DFT results

Formula, Case, Method, Remark, Log10 of the uptake rate on Ru(0001) over that on chlorinated HfO2 (150 °C), Log10 of the uptake rate on Ru(0001) over that on chlorinated HfO2 (250 °C), Log10 of the uptake rate on Ru(0001) over that on chlorinated HfO2 (350 °C)
"bare Ru(0001) versus chlorinated monoclinic HfO2(-111), with 2.3 terminal Cl and 6.9 bridging Cl per nm²", "initial uptake of tricarbonyl(2,3-dimethylbutadiene)ruthenium with no inhibitor, precursor partial pressure 10 Pa", transition-state theory on r2SCAN+rVV10 (no better than guessing on published processes), "this method missed its lab check on sticking probabilities; first steps on ideal surfaces, not a film's selectivity; this approach missed its lab check on selectivity; uptake on Ru(0001) may be too high", 18.5, 15.7, 13.9